{"formula": "Ag2Pt7La3", "sg": "C2/m", "xc": "DFT (r2SCAN)", "a [Å]": 9.569, "unit cell dimension b [Å]": 5.525, "c-axis length [Å]": 9.506}
{"formula": "B11 TiAg", "sg": "P4/nmm", "xc": "DFT (r2SCAN)", "a [Å]": 2.898, "c-axis length [Å]": 8.158, "experiment": "a = 4.11 Å (tP4)"}
{"formula": "ordered MgS0.5Te0.5", "sg": "P3m1", "xc": "DFT (r2SCAN)", "a [Å]": 4.286, "c-axis length [Å]": 6.975, "mass density [g cm⁻³]": 3.117, "mean nearest-neighbour distance [Å]": 2.537, "mean bond length at the S site for 4-fold coordination [Å]": 2.522}
{"formula": "BaSi2", "sg": "P4332", "case": "Ce substituting for Ba, 1 in 8", "xc": "DFT-PBEsol", "a [Å]": 6.617, "mean distance between the dopant and its 8 nearest neighbours [Å]": 3.230, "ΔV/V (per-atom volumes) [%]": -2.061}
{"formula": "AlIn2PAs2", "sg": "P3m1", "case": "Hg-on-Al substitution (Hg(Al)) (next to 1 As and 3 P), 1/8 substitution", "xc": "DFT (r2SCAN)", "a [Å]": 4.167, "c-axis length [Å]": 20.58, "mean distance between the dopant and its 4 nearest neighbours [Å]": 2.607, "ΔV/V (per-atom volumes) [%]": 0.623}
{"formula": "Bi3SeS3", "sg": "P2_1/m", "case": "N-on-Se substitution (N(Se)), 1/4 substitution", "xc": "DFT (r2SCAN)", "a [Å]": 8.626, "unit cell dimension b [Å]": 4.046, "c-axis length [Å]": 11.64, "mean distance between the dopant and its 6 nearest neighbours [Å]": 2.660, "ΔV/V (per-atom volumes) [%]": 0.711}
{"formula": "ordered In0.25Ga0.75P0.25As0.75", "sg": "P1", "case": "Sb-on-As substitution (Sb(As)) (next to 2 Ga and 2 In), 1/12 substitution", "xc": "DFT (r2SCAN)", "a [Å]": 4.056, "unit cell dimension b [Å]": 7.049, "c-axis length [Å]": 7.061, "mean distance between the dopant and its 4 nearest neighbours [Å]": 2.646, "ΔV/V (per-atom volumes) [%]": 1.540}
{"formula": "TbPt2In", "sg": "P63/mmc", "xc": "DFT-PBEsol", "a [Å]": 4.535, "c-axis length [Å]": 8.861, "mass density [g cm⁻³]": 13.97, "mean nearest-neighbour distance [Å]": 2.797, "shortest interatomic contact [Å]": 2.737}
{"formula": "cubic barium metastannate", "sg": "Pm-3m", "case": "W-on-Ba substitution (W(Ba)), 1/7 substitution", "xc": "DFT (r2SCAN)", "a [Å]": 4.158, "ΔV/V (per-atom volumes) [%]": 1.968}
{"formula": "AcCsTe2", "sg": "R-3m", "case": "Sb-on-Te substitution (Sb(Te)), x_Sb = 25%", "xc": "DFT (r2SCAN)", "a [Å]": 4.857, "c-axis length [Å]": 27.55, "ΔV/V (per-atom volumes) [%]": 0.401}
{"formula": "ordered ScSbS0.5Te2.5", "case": "free-standing 2D crystal", "xc": "DFT (r2SCAN)", "a [Å]": 4.090, "unit cell dimension b [Å]": 7.451, "mean nearest-neighbour distance [Å]": 2.766, "vertical distance between the top and bottom atoms [Å]": 7.060, "mean bond length at the Sb site for 6-fold coordination [Å]": 3.112}
{"formula": "ordered Cd0.25Zn0.75S0.5Te0.5", "sg": "Cm", "case": "Cu-on-Zn substitution (Cu(Zn)) (site 6 of 6), 1/12 substitution", "xc": "DFT (r2SCAN)", "a [Å]": 28.46, "unit cell dimension b [Å]": 4.051, "c-axis length [Å]": 7.191, "mean distance between the dopant and its 4 nearest neighbours [Å]": 2.476, "ΔV/V (per-atom volumes) [%]": -1.292}